{"compound": "CaMgTe2", "space_group": "P-4m2", "method": "GGA-PBEsol", "highest zone-centre vibration of the computed cell [cm⁻¹]": 251.4}
{"compound": "cubic BAs", "space_group": "F-43m", "method": "GGA-PBEsol", "highest zone-centre vibration of the computed cell [cm⁻¹]": 729.5}
{"compound": "Ti3SO5", "space_group": "P31m", "method": "rVV10", "highest zone-centre vibration of the computed cell [cm⁻¹]": 599.1}
{"compound": "PbGeSnSSe2", "space_group": "Amm2", "method": "GGA-PBEsol", "highest zone-centre vibration of the computed cell [cm⁻¹]": 199.3}
{"compound": "CrAl4", "space_group": "Im-3m", "method": "LDA", "highest zone-centre vibration of the computed cell [cm⁻¹]": 429.1, "shear modulus (Hill average) [GPa]": 73.02, "Young's modulus (Hill average) [GPa]": 175.2, "elastic constant C11 [GPa]": 210.5, "elastic constant C12 [GPa]": 40.64, "elastic constant C44 [GPa]": 66.01}
{"compound": "Ag2ZnSiTe4", "space_group": "I-42m", "method": "HSE", "highest zone-centre vibration of the computed cell [cm⁻¹]": 356.8}
{"compound": "Mg2TeS", "space_group": "Cm", "method": "PET-OMAD-S+D3(BJ) (machine-learned potential)", "highest zone-centre vibration of the computed cell [cm⁻¹]": 357.9}
{"compound": "NbVFe2Sb2", "space_group": "P-4m2", "method": "r²SCAN", "highest zone-centre vibration of the computed cell [cm⁻¹]": 344.3, "energy of mixing from NbFeSb and VFeSb in the F-43m structure [meV/atom]": 14.41}
{"compound": "NiCuAg2", "space_group": "C2/m", "method": "PET-OMat-S (machine-learned potential)", "highest zone-centre vibration of the computed cell [cm⁻¹]": 236.3, "energy of mixing from NiCu3 and NiAg3 in the R-3m structure [meV/atom]": 92.06}
{"compound": "B3 ZnO", "method": "GGA-PBEsol", "highest zone-centre vibration of the computed cell [cm⁻¹]": 537.6}
{"compound": "KAlS2", "space_group": "Ama2", "method": "GGA-PBEsol", "highest zone-centre vibration of the computed cell [cm⁻¹]": 533.1}
{"compound": "ordered Mo0.5W0.5O2", "space_group": "P4/mmm", "method": "SevenNet-l3i5 (machine-learned potential)", "highest zone-centre vibration of the computed cell [cm⁻¹]": 540.8}
{"compound": "ordered Rb1.5K0.5Po", "space_group": "P-4m2", "method": "r²SCAN", "highest zone-centre vibration of the computed cell [cm⁻¹]": 101.3, "energy of mixing from K2Po and Rb2Po in the Fm-3m structure [meV/atom]": 4.356}
{"compound": "ordered W2Al0.5Ga0.5", "space_group": "Cmmm", "method": "PET-MAD-S 1.6 (machine-learned potential)", "highest zone-centre vibration of the computed cell [cm⁻¹]": 332.0, "energy of mixing from W2Al and W2Ga in the I4/mmm structure [meV/atom]": 1.341}
{"compound": "AuAlS2", "space_group": "I-42d", "method": "HSE", "highest zone-centre vibration of the computed cell [cm⁻¹]": 445.7}
{"compound": "Ba2Ca2Ag4AsP3", "space_group": "Cm", "method": "r²SCAN", "highest zone-centre vibration of the computed cell [cm⁻¹]": 276.9, "energy of mixing from BaCaAg2As2 and BaCaAg2P2 in the P-3m1 structure [meV/atom]": 1.991}